Computed values

- aqueous cleavage of the Si-N bond of Si(NH2)3-NHSiH3 (a cluster model of silicon nitride) by water (helped by acetic acid), 3 additional explicit H₂O, etchant at 1 mol L⁻¹, associative reaction path: ωB97M-V/C-PCM//B3LYP-D4 (remark: this method missed its lab check; in ωB97M-V/SMD it lies below a neighboring minimum, so is no barrier from that side) Gibbs energy of the second transition state relative to the separated reactants (H transfer, 25 °C) 6.9 kJ/mol
- Si-O hydrolysis aided by H2PO4⁻ (aqueous, SiO2 modeled as the cluster SiF3-OSi(OH)3), 3 additional explicit H₂O, etchant at 1 mol L⁻¹, associative reaction path: r2SCAN-D4/SMD//B3LYP-D4 (remark: this method missed its lab check; in ωB97M-V/SMD it lies below a neighboring minimum, so is no barrier from that side) Gibbs energy of the second transition state relative to the separated reactants (H transfer, 25 °C) -21.4 kJ/mol, Gibbs energy of the third transition state relative to the separated reactants (H transfer, 25 °C) 7.6 kJ/mol
- H3O⁺-promoted acid hydrolysis of the B–O bond of the BF2–OSi(OH)3 cluster in water (model of borosilicate glass), 3 additional explicit H₂O, etchant at 1 mol L⁻¹, associative reaction path: ωB97M-V/C-PCM//B3LYP-D4 (remark: this method missed its lab check; in ωB97M-V/SMD it lies below a neighboring minimum, so is no barrier from that side; probably too high, as the hydronium must stay beside the bond) Gibbs energy of the second transition state relative to the separated reactants (H transfer, 25 °C) 23.3 kJ/mol
- Si–Sn bond oxidation in Si(OH)3-SnH3 (SiGeSn model cluster) by aqueous HO2⁻, explicit solvation by 3 extra waters, 1 molar etchant, oxidation in more than one elementary step: LC-ωPBE-D3(BJ)/SMD//B3LYP-D4 (remark: this method missed its lab check; in ωB97M-V/SMD it lies below a neighboring minimum, so is no barrier from that side) Gibbs energy of the second transition state relative to the separated reactants (Sn-O forms, Si-Sn breaks, O-O breaks and H transfer, 25 °C) 18.5 kJ/mol
- Si-O hydrolysis aided by H2PO4⁻ (aqueous, SiO2 modeled as the cluster Si(OH)2F-OSi(OH)3), 3 additional explicit H₂O, etchant at 1 mol L⁻¹, associative reaction path: PBE0-D3(BJ)/SMD//B3LYP-D4 (remark: this method missed its lab check; in ωB97M-V/SMD it lies below a neighboring minimum, so is no barrier from that side) Gibbs energy of the second transition state relative to the separated reactants (2 H transfers, 25 °C) 14.1 kJ/mol, Gibbs energy of the fourth transition state relative to the separated reactants (Si-O breaks, 25 °C) 33.2 kJ/mol
- Si–O bond cleavage in the silicon oxynitride cluster model Si(NHSiH3)(OSiH3)(OH)-OSiH3 by HF in aqueous solution, 3 additional explicit H₂O, etchant at 1 mol L⁻¹, associative reaction path: PBE0-D3(BJ)/SMD//B3LYP-D4 (remark: this method missed its lab check; in ωB97M-V/SMD it lies below a neighboring minimum, so is no barrier from that side) Gibbs energy of the second transition state relative to the separated reactants (H transfer, 25 °C) 41.9 kJ/mol, Gibbs energy of the third transition state relative to the separated reactants (Si-O breaks, 25 °C) 48.0 kJ/mol
- aqueous cleavage of the Ti-N bond of Ti(NH2)3-NHTi(NH2)3 (a cluster model of a nitrogen-rich nitride of Ti) by F⁻, extra explicit waters: 3, etchant: 1 M, path: new group binds to the metal first: ωB97M-V/SMD//B3LYP-D4 (remark: this method missed its lab check; no saddle was found, so a constrained structure stands in for it; includes the metal's uptake of water; the metal may hold too few waters; forms with a further bridge, which can be much lower, were left out) Gibbs energy of the second transition state relative to the separated reactants (Ti-N breaks, 25 °C) -265.4 kJ/mol
- the aqueous cleavage of the Si-F bond of Si(OSiH3)3-F (a cluster model of fluorinated SiO2) by water (helped by NH3), 3 further explicit waters, etchant at 1 mol/L, associative path: ωB97M-V/C-PCM//B3LYP-D4 (remark: this method missed its lab check; in ωB97M-V/SMD it lies below a neighboring minimum, so is no barrier from that side) Gibbs energy of the second transition state relative to the separated reactants (H transfer, 25 °C) 34.7 kJ/mol
- aqueous cleavage of the Sb-O bond of Sb(OH)2-OSb(OH)2 (a cluster model of the native oxide of a III-V compound of Sb) by HF with H3O⁺, explicit solvation by 3 extra waters, 1 molar etchant in preassociated form, associative channel: LC-ωPBE-D3(BJ)/SMD//B3LYP-D4 (remark: this method missed its lab check; in ωB97M-V/SMD it lies below a neighboring minimum, so is no barrier from that side) Gibbs energy of the second transition state relative to the separated reactants (H transfer, 25 °C) -10.8 kJ/mol
- aqueous cleavage of the Si-N bond of Si(SiH3)(NH2)2-NHSiH3 (a cluster model of silicon-rich nitride) by F⁻, 3 additional explicit H₂O, etchant at 1 mol L⁻¹, associative reaction path: PBE0-D3(BJ)/SMD//B3LYP-D4 (remark: this method missed its lab check; in ωB97M-V/SMD it lies below a neighboring minimum, so is no barrier from that side) Gibbs energy of the second transition state relative to the separated reactants (H transfer, 25 °C) 61.6 kJ/mol
- aqueous-phase scission of the silicon–germanium bond in SiH(SiH3)2-GeH3 (a molecular model for SiGe) by the F⁻ ion, 3 additional explicit H₂O, etchant at 1 mol L⁻¹, associative reaction path: r2SCAN-D4/SMD//B3LYP-D4 (remark: this method missed its lab check; no saddle was found, so a constrained structure stands in for it) Gibbs energy of the second transition state relative to the separated reactants (Si-Ge breaks, 25 °C) 100.6 kJ/mol
- HF2⁻-induced splitting of the Si–N bond of the water-solvated silicon nitride cluster Si(NH2)2(OH)-NHSiH3, 3 additional explicit H₂O, etchant at 1 mol L⁻¹, associative reaction path: PBE0-D3(BJ)/SMD//B3LYP-D4 (remark: this method missed its lab check; in ωB97M-V/SMD it lies below a neighboring minimum, so is no barrier from that side) Gibbs energy of the second transition state relative to the separated reactants (H transfer, 25 °C) 36.0 kJ/mol, Gibbs energy of the third transition state relative to the separated reactants (H transfer, 25 °C) 38.3 kJ/mol, Gibbs energy of the fourth transition state relative to the separated reactants (Si-N breaks, 25 °C) 10.3 kJ/mol